DFT results

Calculations on a surface O atom (bonded to H and 2 Ga; 1.8 Å below the adsorbate-free surface's top heavy atom) beside reacted F2 (split into F (on Ga and Zn) and F (on Ga)) on amorphous InGaZnO₄ with a surface OH density of 6.9 nm⁻² (areal coverage of 0.86 per square nanometer) with r²SCAN+rVV10 (remark: one small patch, and a learned potential made the glass; the surface is metastable, as it has a lower form; other products may be lower) yield a bond length O-H of 0.97 Å, a shortest bond length O-Ga of 1.89 Å and a longest bond length O-Ga of 2.26 Å.

With r²SCAN+rVV10, we obtain for a surface O atom (bonded to H and Si, and to Hf of the adsorbate; 0.2 Å above the adsorbate-free surface's top heavy atom) beside reacted HfF4 (split into F2Hf (on O) and 2 × F (on Si)) on SiO₂ (amorphous, dried, strained and exposed Si, free OH: 1.4/nm²) (areal coverage of 0.69 per square nanometer) (remark: one small patch, and a learned potential made the glass; the surface is metastable, as it has a lower form; other products may be lower) a bond length O-H of 0.96 Å, a bond length O-Si of 1.66 Å and a bond length O-Hf (to the adsorbate) of 2.44 Å.

With r²SCAN+rVV10, we obtain for an O atom (in a molecule with no bond to the surface; bonded to H and C; accepting 2 H bonds from O, donating an H bond to O) of intact adsorbed iPrOH on hydroxylated α-Al2O3(0001), with 15.3 bridging OH per nm² (coverage 0.73 per nm²) a bond length O-H of 1.00 Å, a bond length O-C of 1.42 Å, a shortest hydrogen-bond length from H to its acceptor (accepted from O) of 1.97 Å, a hydrogen-bond length from H to its acceptor (donated to O) of 1.63 Å and a height above the adsorbate-free surface's top heavy atom of 2.3 Å.

With r²SCAN+rVV10, we obtain for a surface O atom (bonded to H and 2 Zn; accepting an H bond from O; 0.2 Å above the adsorbate-free surface's top heavy atom) beside the adsorbed product of the step O-H* + GaEt3 → O-GaEt2* + C2H6 on hydroxylated w-ZnO(0001) with a bridging OH coverage of 5.6 nm⁻² (areal coverage of 0.92 per square nanometer) (remark: the slab has an unscreened polarization field; the product may have lower forms) a bond length O-H of 0.96 Å, a shortest bond length O-Zn of 2.06 Å, a longest bond length O-Zn of 2.08 Å and a hydrogen-bond length from H to its acceptor (accepted from O) of 2.16 Å.